Calculated properties

## gas-phase dissociation Ru(dmbd)(CO) → Ru(CO) + dmbd, dmbd: 2,3-dimethylbutadiene
B2GP-PLYP-D3(BJ)//ωB97X-D3(BJ) results
remark: not checked against measurements
bond dissociation energy at 0 K: 2.97 eV

## gas-phase dissociation ZnMeCl → ZnCl + CH3
CCSD(T)//ωB97X-D3(BJ) results
remark: not checked against measurements
bond dissociation energy at 0 K: 3.30 eV

## gas-phase dissociation NsBu2 → CH3CH2CH(CH3)NC(CH3)CH2CH3 + H, parent molecule: di-sec-butylaminyl radical
ωB97M-V//ωB97X-D3(BJ) results
remark: not checked against measurements
bond dissociation energy at 0 K: 1.21 eV

## fragmentation of SBr into sulfur and bromine atoms in the vapor phase
r2SCAN-D4//ωB97X-D3(BJ) results
remark: not checked against measurements
bond dissociation energy at 0 K: 2.69 eV